crystal & symmetry & case & theory & remark & result \\
\hline
SrMgTaPt2 & I-4m2 & - & HSE06 & - & lowest zone-center optical phonon frequency (negative if imaginary) 98.82 1/cm \\
PdAuIn & Imma, #74 & - & PBEsol & - & lowest zone-center optical phonon frequency (negative if imaginary) 28.39 1/cm \\
Mg3ZnNi2In3 & P-62m & - & MACE-MPA-0 (machine-learned potential) & - & lowest zone-center optical phonon frequency (negative if imaginary) 54.46 1/cm \\
Ba$_4$AsSe$_2$I & P2/m, #10 & - & HSE06 & - & lowest zone-center optical phonon frequency (negative if imaginary) 48.37 1/cm \\
CaPtNiGa$_2$ & I$\bar{4}$m2, #119 & - & SevenNet-l3i5 (machine-learned potential) & doubtful: it relaxed to a cell whose proportions differ from the given one's by over 8% & lowest zone-center optical phonon frequency (negative if imaginary) 59.35 1/cm \\
Fr$_2$ZnF$_5$ & P4/mmm, #123 & +2% strain applied along the [110] axis & PBEsol & - & lowest zone-center optical phonon frequency (negative if imaginary) 39.99 1/cm \\
Pb$_2$Si$_3$ & C2/m, #12 & - & r2SCAN & metallic, and in good metals electrons carry most of the heat; the lattice part leaves out scattering by electrons, so may be too high & lowest zone-center optical phonon frequency (negative if imaginary) 40.84 1/cm; direction-averaged lattice contribution to the thermal conductivity at room temperature 8.418 W/m-K; direction-averaged lattice contribution to the thermal conductivity at room temperature with every element isotopically pure 8.490 W/m-K \\
La$_2$ScAg$_3$ & P4/mmm, #123 & - & PBEsol & - & lowest zone-center optical phonon frequency (negative if imaginary) 52.96 1/cm \\
ordered PbGe$_{0.25}$Sn$_{0.75}$ & P$\bar{4}$3m, #215 & - & HSE06 & - & lowest zone-center optical phonon frequency (negative if imaginary) 24.21 1/cm \\
RuNi$_4$ & R$\bar{3}$m, #166 & - & MACE-MPA-0 (machine-learned potential) & - & lowest zone-center optical phonon frequency (negative if imaginary) 82.21 1/cm \\
Hf$_3$Sb$_2$ & R$\bar{3}$m, #166 & - & PBEsol & - & lowest zone-center optical phonon frequency (negative if imaginary) 38.63 1/cm \\
CoAl$_3$ & P6$_3$/mmc, #194 & - & EAM (force field) & - & lowest zone-center optical phonon frequency (negative if imaginary) 30.55 1/cm \\
TiIr$_7$ & Fm$\bar{3}$m, #225 & (001) biaxial strain, ε = -1% & r2SCAN & - & lowest zone-center optical phonon frequency (negative if imaginary) 102.1 1/cm \\
InAlPAs & P3m1, #156 & - & PBEsol & - & lowest zone-center optical phonon frequency (negative if imaginary) 57.70 1/cm; direction-averaged lattice contribution to the thermal conductivity at room temperature 30.09 W/m-K; 300 K lattice thermal conductivity (LTC) transverse to the c axis 31.32 W/m-K; c-axis κ$_{lat}$ at room temperature 27.64 W/m-K; direction-averaged lattice contribution to the thermal conductivity at room temperature with every element isotopically pure 30.17 W/m-K \\
magnesium cyanamide & R$\bar{3}$m, #166 & (0001) biaxial strain, ε = -2% & r2SCAN & - & lowest zone-center optical phonon frequency (negative if imaginary) 270.4 1/cm; orientationally averaged electronic relative permittivity ε$_r$,∞ 3.232; direction-averaged n(0) 1.798; extraordinary minus ordinary refractive index 0.510 \\
Ge3Si7 & R3m & -0.75% biaxial strain in the (0001) plane & r2SCAN & - & lowest zone-center optical phonon frequency (negative if imaginary) 65.80 1/cm \\
BeCd3S3Se & P3m1 & at 1 GPa & r2SCAN & - & lowest zone-center optical phonon frequency (negative if imaginary) 29.69 1/cm; orientationally averaged electronic relative permittivity ε$_r$,∞ 5.552; direction-averaged n(0) 2.356 \\
SrFe2Sb2 & P-3m1 & on the lattice of SrMn2Sb2 & PET-OMat-S (machine-learned potential) & doubtful: it relaxed to a cell whose proportions differ from the given one's by over 8% & lowest zone-center optical phonon frequency (negative if imaginary) 38.31 1/cm \\
MgCd$_2$Hg$_2$Se$_5$ & I$\bar{4}$m2, #119 & -1.2% strain applied along the [110] axis & MACE-MPA-0 (machine-learned potential) & - & lowest zone-center optical phonon frequency (negative if imaginary) 16.54 1/cm \\
zeta′-Au$_5$Sn & - & +1.5% uniaxial deformation along [0001], cell otherwise fixed & HSE06 & - & lowest zone-center optical phonon frequency (negative if imaginary) 34.33 1/cm \\
ordered Cd$_{0.2}$Hg$_{0.8}$S & I$\bar{4}$, #82 & - & PBEsol & - & lowest zone-center optical phonon frequency (negative if imaginary) 29.03 1/cm; direction-averaged lattice contribution to the thermal conductivity at room temperature 1.173 W/m-K; 300 K lattice thermal conductivity (LTC) transverse to the c axis 1.218 W/m-K; c-axis κ$_{lat}$ at room temperature 1.082 W/m-K; direction-averaged lattice contribution to the thermal conductivity at room temperature with every element isotopically pure 1.176 W/m-K \\
LaRuGe$_2$ & R$\bar{3}$m, #166 & - & r2SCAN & - & lowest zone-center optical phonon frequency (negative if imaginary) 116.6 1/cm \\
SrP & Immm & - & PBEsol & - & lowest zone-center optical phonon frequency (negative if imaginary) 116.3 1/cm \\
omega-titanium & - & -1.5% strain applied along the [0001] axis & MEAM (force field) & - & lowest zone-center optical phonon frequency (negative if imaginary) 73.33 1/cm \\